Simulation summary

According to GW (G0W0 from r2SCAN), ordered As2Se1.5Te1.5 in Cm, no. 8 (biaxial ε∥ = -2%, (100) plane) has a computed smallest valence-to-conduction band gap at the same k-point of 0.803 eV.
At the mBEEF level, Bi2O7Si2 in C2/m, no. 12 (under 3 GPa pressure) shows a computed smallest valence-to-conduction band gap at the same k-point of 2.826 eV.
According to DFT-PBEsol, Sr5BaO6 in C2/m has a computed smallest valence-to-conduction band gap at the same k-point of 2.859 eV.
At the hybrid DFT (HSE06) level, Cu2SnS3 (dicopper tin trisulfide) in Imm2, no. 44 (under 12 GPa pressure) shows a computed smallest valence-to-conduction band gap at the same k-point of 0.873 eV.
At the M06-SX level, Cs2HgSe in Fm-3m, no. 225 shows a computed smallest valence-to-conduction band gap at the same k-point of 2.712 eV.
According to hybrid DFT (HSE06), ordered ZnS0.75Se0.25 in P-4m2, no. 115 has a computed smallest valence-to-conduction band gap at the same k-point of 3.030 eV.
According to DSH, GeHfO8Ti2 in Immm, no. 71 has a computed smallest valence-to-conduction band gap at the same k-point of 4.410 eV.
At the DFT (LDA) level, CdSSe5Zn5 in Cm, no. 8 ([001], [010] shear strain component = +1.2%) shows a computed smallest valence-to-conduction band gap at the same k-point of 1.099 eV.